Computed values

When wurtzite Al0.75Sc0.25N with Zn on 4.17% of the cation sites and O on 4.17% of the anion sites (zero external stress, random alloy modelled by one Al34Sc12Zn2N46O2 SQS) is calculated with r²SCAN (remark: the same calculation in r2SCAN+rVV10 missed its lab check), the εxx^∞ (x ⊥ c) is 4.77 and the out-of-plane optical dielectric constant (parallel to c) is 4.97. We ran transition-state theory on optB88-vdW//r2SCAN+rVV10 on the reaction Zr(NMe2)4 → C8H23N4Zr* + H* (by C-H scission; Zr(NMe2)4 = tetrakis(dimethylamido)zirconium) at a full inhibitor layer of butanethiol (bound by BuSH → C4H9S* + ½ H2; 6.1 per nm²), less one molecule per cell, on clean (111) surface of copper (1.48 nm² supercell, gas pressure 10 Pa) (remark: not checked against measurements; with estimated vibrations) and found that its Ea(from adsorbed state, 250 °C) in the Arrhenius rate law is 2.38 eV, its log10 of the rate constant from the adsorbed state in s⁻¹ at 250 °C is -12.2 and its log10 of the probability of reaction per gas-surface collision at 250 °C is -23.5. When a complex of an Al substitutional on Si and a C substitutional on N in beta-trisilicon tetranitride (charge state 0, at the N site with 3 Si neighbors at 1.73 Å) is calculated with r²SCAN (remark: such values missed their lab check), the N 1s EB(defective) − EB(pristine) in the initial-state picture for an atom 2.9 Å from the defect centre is -0.05 eV, the N 1s EB(defective) − EB(pristine) in the initial-state picture for an atom 3.1 Å from the defect centre is -0.12 eV, the Si 2p EB(defective) − EB(pristine) in the initial-state picture for an atom 3.4 Å from the defect centre is -0.28 eV, the initial-state contribution to the Si 2p XPS binding-energy shift from the pristine crystal, averaged over 2 atoms 3.5 Å from the defect centre is 0.47 eV, the N 1s EB(defective) − EB(pristine) in the initial-state picture for an atom 3.5 Å from the defect centre is -0.12 eV and the initial-state contribution to the Si 2p XPS binding-energy shift from the pristine crystal, averaged over 2 atoms 3.6 Å from the defect centre is -0.40 eV. When the gas-phase dissociative electron attachment e⁻ + SiMe2I2 → SiMeI2 + CH3⁻ is calculated with PBE0-D3(BJ)//ωB97X-D3(BJ) (remark: not checked against measurements), the 0 K thermochemical limit for the reaction is 3.71 eV. We ran r²SCAN on the γ-line for a rigid shift of 1/3[2-1-10] on the (01-12) plane of gallium sesquioxide (R-3c, #167) (glide plane in the 1.43 Å interlayer gap) (remark: not checked against measurements; a relaxation didn't converge; the crystal came apart on this path, so it's no barrier to slip) and found that its unstable SFE with out-of-plane relaxation only is 3705 mJ/m², its normalised shear displacement at the peak of the γ-line, out-of-plane relaxation only is 0.46 and its τ_max (relaxed only along the normal) is 32.66 GPa. We ran LAK on r2SCAN geometries on Si3Ge (P-4m2) with a substitutional As concentration of 7.5×10²⁰/cm³ (2.08% of Si lattice sites) (ordered alloy, periodic array of neutral dopants, site beside 2 Si and 2 Ge, at the undoped r2SCAN lattice, site symmetry mm2, no spin-orbit coupling) (remark: the same calculation in HSE06 missed its lab check; another form is close in energy, and other methods may prefer it) and found that its calculated band gap change of the undoped host at the same electron concentration in a jellium background is 0.003 eV. We ran ωB97M-V//ωB97X-D3(BJ) on ion-pair production in the gas phase (e + HfCl3I → HfCl2I⁺ + Cl⁻ + e) (remark: not checked against measurements) and found that its 0 K thermochemical limit for the reaction is 9.27 eV. We ran r²SCAN on an In atom (neighbours O at 2.15, 2.15, 2.28, 2.28 and 2.43 Å; nearest metal Zn at 2.98 Å; 1.89 Å from the defect) with the most spin in its sphere at an O vacancy (charge +1; the missing O was bonded to 1 In, 1 Ga and 1 Zn; nearest metals In at 1.9 Å, Zn at 2.1 Å, Ga at 2.3 Å, In at 3.0 Å and In at 3.4 Å) in InGaZnO4 with an amorphous structure (remark: a learned potential made the glass; it may ionize in a larger cell; this form is never the stable one in HSE06) and found that its s-projected atomic spin population (PAW sphere) is 0.109 electrons, its np↑ − np↓ within the atomic PAW sphere is 0.043 electrons and its d contribution to the atomic spin moment inside the PAW sphere is 0.002 electrons. We ran HSE06 on r2SCAN geometries on an O atom (bonded to 1 In and 3 Zn; 2.78 Å from the defect) at interstitial H (charge -1; as H on metal; nearest metals Zn at 1.7 Å, Zn at 1.7 Å, Zn at 2.7 Å, In at 2.9 Å and Zn at 3.0 Å) in amorphous In-Ga-Zn oxide (In:Ga:Zn = 1:1:2) (remark: such values missed their lab check; a learned potential made the glass; usually not the lowest form at this charge) and found that its ¹⁷O quadrupolar coupling constant C_Q is -3.01 MHz. We ran LDA on cadmium-doped wurtzite ZnO (41.7% of cation sites) (zero external stress, random alloy modelled by one Zn28Cd20O48 SQS) (remark: not checked against measurements) and found that its a is 3.335 Å and its c-axis lattice parameter is 5.353 Å. We ran PBEsol ΔSCF on r2SCAN+rVV10 geometries on a surface Ru atom (bonded to 6 Al and 4 Ru, and to N of the adsorbate; 0.1 Å above the adsorbate-free surface's top heavy atom; one of 2 alike) beside intact adsorbed benzotriazole on bare RuAl (110) substrate (adsorbed at an areal density of 1.00/nm²) (remark: its lab check passed, but had no case like this; its calibration, in a metal, may not carry over) and found that its Ru 3d5/2 core-electron binding energy (CEBE) from EF on a scale anchored to one measured line is 278.86 eV. When the shifted (110) APB in cadmium(II) telluride (F-43m, #216) (after in-plane rigid-body translation from the ideal structure, repeat period 30 Å) is calculated with r²SCAN (remark: not checked against measurements; a shift away from the gap comes only from the repetition), the calculated BGN is 0.016 eV, the ΔE_VBM (E_VBM minus that of the perfect crystal) is 0.079 eV and the conduction-band-edge shift with respect to the defect-free crystal, ΔE_CBM is 0.062 eV. When the reaction Ru(PhEt)(Et-chd) → Ru(PhEt)* + Et-chd* (Ru(PhEt)(Et-chd) = (1-ethyl-1,4-cyclohexadiene)(ethylbenzene)ruthenium) at a full inhibitor layer of aniline (bound by aniline → C6H6N* + ½ H2; 4.5 per nm²), less one molecule per cell, on clean (100) surface of TiN (1.78 nm² supercell, gas pressure 10 Pa) is calculated with transition-state theory on optB88-vdW//r2SCAN+rVV10 (remark: not checked against measurements; a by-product's leaving isn't counted; a higher saddle may lie on the way; from a constrained structure, not a true saddle; its electronic state is in doubt; with estimated vibrations), the log10 of the net rate per site in s⁻¹ at 150 °C, ignoring competing reactions is -19.2, the log10 of the net rate per site in s⁻¹ at 250 °C, ignoring competing reactions is -15.8 and the log10 of the net rate per site in s⁻¹ at 350 °C, ignoring competing reactions is -13.4. When monoclinic HfO2, space group P21/c, with Ce substituted on 12.5% of the cation sublattice (zero external stress, random alloy modelled by one Hf28Ce4O64 SQS) is calculated with r2SCAN+rVV10, the mean BEC of Ce is 5.47 e, the mean BEC of Hf is 5.20 e and the mean BEC of O is -2.62 e. We ran ωB97M(2)//PBE0-D3(BJ) on the gas-phase reaction Al(CH3CH(CH2)CH3)2(iPr-amd) → Al(CH3CH(CH2)CH3)(iPr-amd) + CH3CH(CH2)CH3 (iPr-amd: N,N'-diisopropylacetamidinate) (remark: not checked against measurements) and found that its ΔrH(298 K) is 350.4 kJ mol⁻¹. When dissolved Cu in Ta (Im-3m) is calculated with RPBE on r2SCAN geometries (remark: the same calculation in r2SCAN missed its lab check on differences between solutes), the equilibrium Ea for diffusion via vacancies, from the ground-state site is 3.56 eV. When Pt single atom on defective free-standing 1H-WSe2 monolayer with a seven-atom vacancy (1 W + its 6 Se neighbours) is calculated with HSE06+rVV10 on r2SCAN+rVV10 geometries (remark: the same calculation in r2SCAN+rVV10 missed its lab check; the empty opening is metastable), the E_ads at the most favorable site, referenced to the isolated atom, positive for binding is 7.22 eV and the ΔE at the most stable site, relative to an adatom on the defect-free sheet is -4.64 eV. We ran HSE06 on r2SCAN geometries on an In atom (bonded to 6 O; 3.84 Å from the defect) at interstitial H (charge -1; as a hydroxyl; nearest metals In at 2.3 Å, Zn at 2.3 Å, In at 2.4 Å, In at 2.5 Å and In at 2.9 Å) in amorphous indium-zinc oxide (2:1 In:Zn) (remark: such values missed their lab check, which had only other elements; a learned potential made the glass; it may ionize in a larger cell; metals trap two of the electrons, and in HSE06 such forms are almost never as stable as charge +1; includes a lasting rearrangement of the glass) and found that its ¹¹⁵In quadrupolar coupling constant C_Q is 268 MHz. We ran r²SCAN on an O atom (bonded to 4 Zn at 1.96 to 2.14 Å) in amorphous indium-zinc oxide (1:3 In:Zn) (non-defective cell, melt-quench realization 3) (remark: such values missed their lab check; a learned potential made the glass; the sign means little, as η is near 1) and found that its ¹⁷O quadrupolar coupling constant C_Q is -2.22 MHz and its η (EFG) is 1. When an O atom (bonded to 3 In and 1 Ga at 1.92 to 2.42 Å) (the higher in coupling of 2 such) in amorphous indium-gallium oxide (3:1 In:Ga) (non-defective cell, melt-quench realization 3) is calculated with r2SCAN with semicore states (remark: such values missed their lab check; a learned potential made the glass), the ¹⁷O quadrupolar coupling constant C_Q is 4.85 MHz. When the surface reaction CH3CH(CH3)NH_ads → CH3CH(CH3)N_ads + H_ads on NiAl(110), Al/Ni termination is calculated with RPBE//rev-vdW-DF2 (remark: not checked against measurements), the reaction energy with each species adsorbed separately is -0.05 eV. When one Fe atom on free-standing graphene with a six-atom hole (one ring) whose 6 rim atoms are replaced by O (where it lands) is calculated with r2SCAN+rVV10, the Bader charge of Fe is 1.17 e, the Hirshfeld magnetic moment of Fe is 3.51 μ_B, the total spin magnetic moment is 4 μ_B, the r_min(Fe–O) is 1.83 Å and the r_min(Fe–C) is 1.98 Å. When the surface step SiIOC(CH3)(CHC(CH3)(O))* → acac* + SiI* on the Co/Si-terminated CoSi(100) surface (acac: acetylacetonate) is calculated with harmonic transition-state theory on r2SCAN+rVV10//rev-vdW-DF2 (remark: the same calculation in rev-vdW-DF2 missed its lab check on barriers; close to its periodic image, so may depend on the cell's size; the saddle has no imaginary mode on a rigid slab; the barrier may be too low, as DFT didn't follow the whole path; the slab's lower magnetic state isn't used), the decadic logarithm of the forward rate coefficient in s⁻¹ at 200 °C is 2.0, the decadic logarithm of the forward rate coefficient in s⁻¹ at 300 °C is 3.9 and the decadic logarithm of the forward rate coefficient in s⁻¹ at 400 °C is 5.3. When Ir(CH2CHCH2)2* + O* → Ir(CH2CHCH2)* + CH2CH(CH2)O* on Ir(111) is calculated with RPBE//rev-vdW-DF2 (remark: the barrier may be far too high, as the path may not begin at the reactant's lowest pose; only an estimate, as no saddle converged), the activation barrier with respect to the separately adsorbed reactants is 1.80 eV. When the magnesium monoxide(110) surface (Fm-3m, #225) (stepped cleavage, slab 16.3 Å thick, in-plane lattice vectors of 4.20 and 5.93 Å, top oxygen atom) is calculated with r²SCAN, the net Bader charge is -1.66 e and the shortest oxygen-magnesium distance is 2.02 Å. We ran ωB97M-V//ωB97X-D3(BJ) on gas-phase fragmentation of the Ni(C2H4)(CO)⁻ anion to Ni(CO)⁻ and neutral C2H4 (remark: not checked against measurements; the double hybrid and the other functionals disagree) and found that its dissociation energy (T = 0 K) is 1.56 eV. When P21/c monoclinic ZrO2 with 3.12% Al and 3.12% Y cation-site substitution and 1.56% compensating O-site vacancies (zero external stress, random alloy modelled by one Zr30AlYO63 SQS) is calculated with r2SCAN+rVV10, the average clamped static dielectric constant is 19.6, the lowest principal static κ at fixed strain is 16.6, the intermediate principal static dielectric constant at constant strain is 20.6 and the ε_max^S (static, largest principal value) is 21.6. We ran HSE06 ΔSCF on r2SCAN geometries on a complex of Ga at a substitutional site and S at a substitutional site in diamond cubic elemental silicon (charge +1, atom: Ga with 3 Si at 2.37 Å and 1 S at 2.64 Å, part of the defect) (remark: such values missed their lab check, which had only other elements; one k-point can split like atoms by about 0.3 eV) and found that its Ga 2p core-level shift with respect to Ga_Si in the -1 charge state is 1.43 eV. We ran r²SCAN on L21 Pd2ZrAl (geometry optimized at the r²SCAN level) (remark: the lattice has imaginary phonons at 295 K in one or more functionals) and found that its G/A (ballistic) across (001) is 0.606 ×10¹⁵ S/m², its G/A (ballistic) across (110) is 0.672 ×10¹⁵ S/m² and its G/A (ballistic) across (111) is 0.723 ×10¹⁵ S/m². When an unsupported 6-cation-layer Hf0.5Zr0.5O2 (101) slab cleaved from the tetragonal P42/nmc phase (indexed on a 3.6 × 3.6 × 5.2 Å cell, Hf and Zr in alternate planes, bare, doped with 1 Sr for Hf and 1 O vacancy per 45 Å² cell, dopants in the second cation layer) is calculated with r2SCAN+rVV10 (remark: not checked against measurements; the doped film is only metastable), the E_sol vs. SrO (rock salt, consumed) and HfO2 (monoclinic, released) is -0.774 eV per Sr and the Δ(E_vac,near − E_vac,far) on doping (faces near to and far from the dopants) is -0.94 eV. We ran rev-vdW-DF2 on solid Ti(C14H25N2)2(NMe2)2 (C14H25N2 has SMILES CC(=NC1CCCCC1)[N-]C1CCCCC1) (crystal of discrete molecules, P21, 2 f.u. per primitive cell) and found that its volumetric mass density is 1.149 g/cm³ and its lattice parameter along the unique axis is 9.181 Å. We ran transition-state theory on HSE06-D3(BJ)//r2SCAN+rVV10 on bis(dimethylamino)dimethylsilane adsorbed on hydroxylated monoclinic ZrO2(-111), with 4.5 bridging OH per nm² (1.33 nm² cell, gas at 10 Pa) (remark: not checked against measurements; includes a rearrangement of the surface) and found that its log10 θ_mol,eq (fractional, non-reactive) at 250 °C is -1.2.